According to PBEsol, the aluminum indium gallium oxide AlIn2GaO6 (R3) (remark: doubtful: it includes the strain energy of another functional's geometry) has an alloy formation enthalpy from the R3 parent compounds In3GaO6 and Al3GaO6 of 19.09 meV atom⁻¹.